According to r2SCAN meta-GGA, NbMoWReSe8 [Pmm2] (-0.75% biaxial strain in the (010) plane) has a N(E) within ~0.4 eV of E_F of 0.407 states/eV per atom.
At the DFT (PBEsol) level, Hf3Fe2Ni [I4/mmm] shows a N(E) within ~0.4 eV of E_F of 0.762 states/eV per atom.
According to SOGGA, Au₂Ba [Imma, No. 74] (same cell size and shape as BaHg₂) has a N(E) within ~0.4 eV of E_F of 0.344 states/eV per atom.
According to HISS, orthorhombic Al₆Mn (strained +3.6% in shear between [001] and [100]) has a N(E) within ~0.4 eV of E_F of 0.206 states/eV per atom.
At the DFT (PBEsol) level, Hf₃N₆VZr₂ [P3m1, No. 156] ((0001) biaxial strain, ε_∥ = +2%, ε_⊥ = 0) shows a N(E) within ~0.4 eV of E_F of 0.439 states/eV per atom, a strain energy of 17.62 meV atom⁻¹ and a mean biaxial stress (tension positive) of 12.09 GPa.
According to optB86b-vdW, Ag₄Bi₃Mg₄Sb [I4mm, No. 107] has a N(E) within ~0.4 eV of E_F of 0.217 states/eV per atom.
According to HISS, Hf3NbO8 [Cmmm] (+4.5% uniaxial strain along [010]) has a N(E) within ~0.4 eV of E_F of 0.164 states/eV per atom.
At the HSE06 hybrid DFT level, Al₆CoCu₃Ni₂ [Pm, No. 6] (ε_biax = +4.5% in the (001) plane) shows a N(E) within ~0.4 eV of E_F of 0.199 states/eV per atom, a spin polarization ratio near the Fermi energy of -7.99 % and a maximum spin magnetic moment on a single atom of 1.406 μ_B.
At the DFT (PBEsol) level, Al₂AsGaN₂ [P3m1, No. 156] (ε_biax = -0.75% in the (101̄0) plane) shows a N(E) within ~0.4 eV of E_F of 0.149 states/eV per atom, a strain energy of 1.325 meV atom⁻¹ and a mean biaxial stress (tension positive) of -1.954 GPa.
At the HSE06 hybrid DFT level, Pd₇Ta₆ [R3̄m, No. 166] (same cell size and shape as Ta₆Ni₇) shows a N(E) within ~0.4 eV of E_F of 0.658 states/eV per atom.
At the r2SCAN meta-GGA level, Au₈Zn₃ [C2/m, No. 12] shows a N(E) within ~0.4 eV of E_F of 0.248 states/eV per atom, a Voigt–Reuss–Hill shear modulus of 29.24 GPa, a Young's modulus (Voigt–Reuss–Hill average) of 81.90 GPa, a Poisson's ratio from the Hill-averaged bulk and shear moduli of 0.401, a polycrystalline longitudinal sound velocity of 3.307 km s⁻¹ and a transverse sound velocity v_t of the polycrystalline aggregate of 1.348 km s⁻¹.
At the DFT-LDA level, Mo3Co4Ni5 [P4/mmm] (-2.25% uniaxial strain along [110]) shows a N(E) within ~0.4 eV of E_F of 1.268 states/eV per atom.
According to r2SCAN meta-GGA, Zr8In4Zn3Ga [I4/mmm] has a N(E) within ~0.4 eV of E_F of 0.680 states/eV per atom.
According to r2SCAN meta-GGA, CaIr₃LaRh [R3̄m, No. 166] has a N(E) within ~0.4 eV of E_F of 0.752 states/eV per atom.
According to r2SCAN+rVV10, Pd₁₁Zr₉ [I4/m, No. 87] (pressure: 4 GPa) has a N(E) within ~0.4 eV of E_F of 0.767 states/eV per atom.
According to HSE06 hybrid DFT, B₃MoV [Amm2, No. 38] (Amm2 ordering, 56% unlike pairs) has a N(E) within ~0.4 eV of E_F of 0.289 states/eV per atom.
At the r2SCAN+D3(BJ) level, Nb₂ReSe₈W [Pmm2, No. 25] shows a N(E) within ~0.4 eV of E_F of 0.261 states/eV per atom.
According to HSE06+D3(BJ), C₁₂H₁₂Cl₄AgN₂ [P1̄, No. 2] (same cell size and shape as C₁₂H₁₂Cl₄CuN₂) (remark: doubtful: a missing or small moment may come from starting with too little spin, or none) has a N(E) within ~0.4 eV of E_F of 0.083 states/eV per atom.
According to DFT-LDA, CrHgO₂ [R3̄m, No. 166] (magnetic ordering: 90° spiral) has a N(E) within ~0.4 eV of E_F of 0.714 states/eV per atom, a maximum spin magnetic moment on a single atom of 2.071 μ_B and a relative energy (ferromagnetic start = 0) of 77.25 meV per Cr atom.
At the DFT (PBEsol) level, N₇Ru₃Ti₂Zr₂ [R3m, No. 160] shows a N(E) within ~0.4 eV of E_F of 0.363 states/eV per atom.
At the rMS-RPBEl level, AgAsNP [C2, No. 5] shows a N(E) within ~0.4 eV of E_F of 0.059 states/eV per atom.
At the DFT (PBEsol) level, O₃VZn [C2/c, No. 15] (ferromagnetic (001) planes stacked antiferromagnetically) shows a N(E) within ~0.4 eV of E_F of 0.590 states/eV per atom, a maximum spin magnetic moment on a single atom of 1.153 μ_B and an energy relative to the ferromagnetically initialized configuration of 76.18 meV per V atom.
At the r2SCAN-L level, CuO₃V [Im3̄, No. 204] (ε_biax = +0.8% in the (111) plane) shows a N(E) within ~0.4 eV of E_F of 0.559 states/eV per atom.
At the optB86b-vdW level, V6Cr2Mo3In [Immm] shows a N(E) within ~0.4 eV of E_F of 0.848 states/eV per atom.
According to r2SCAN meta-GGA, Hf₃Te [I4̄, No. 82] has a N(E) within ~0.4 eV of E_F of 0.602 states/eV per atom, a Voigt–Reuss–Hill shear modulus of 43.18 GPa, a Young's modulus (Voigt–Reuss–Hill average) of 115.9 GPa, a C11 of 177.6 GPa, a C12 of 108.5 GPa and a C13 of 78.86 GPa.
At the r2SCAN+SOC level, Ca₄Ga₂GeIr₄Si [I4mm, No. 107] shows a N(E) within ~0.4 eV of E_F of 0.403 states/eV per atom.
At the HSE06 hybrid DFT level, AlC₂TiW₂ [P6₃/mmc, No. 194] shows a N(E) within ~0.4 eV of E_F of 0.330 states/eV per atom.
At the r2SCAN+rVV10+SOC level, Cd₃HfRh₈ [P3m1, No. 156] (same cell size and shape as Mg₃HfRh₈) shows a N(E) within ~0.4 eV of E_F of 0.687 states/eV per atom.
At the DFT (PBEsol) level, AsSb₂SeY₄ [P2/m, No. 10] shows a N(E) within ~0.4 eV of E_F of 0.268 states/eV per atom.
At the DFT (PBEsol) level, C₆Si₅Sn₃ [R3m, No. 160] shows a N(E) within ~0.4 eV of E_F of 0.195 states/eV per atom.
According to HSE06 hybrid DFT, Cu₃La₂PtY₂ [Pmm2, No. 25] (Pmm2 ordering, 25% unlike pairs) has a N(E) within ~0.4 eV of E_F of 0.684 states/eV per atom.
According to MS0, ReNiSn [P-43m] (at 10 GPa) has a N(E) within ~0.4 eV of E_F of 0.837 states/eV per atom, a spin polarization ratio near the Fermi energy of 4.45 % and a maximum spin magnetic moment on a single atom of 0.341 μ_B.